DFT results

When Mg2SnSiP4 in I-4, No. 82 is calculated with MACE-MPA-0 (machine-learned potential), the C44 is 38.98 GPa, the VRH Poisson's ratio is 0.335, the polycrystalline longitudinal elastic wave velocity v_l is 6.357 km/s, the speed of sound (shear waves, polycrystal) is 3.165 km/s and the θ_D from elastic constants is 370.9 K.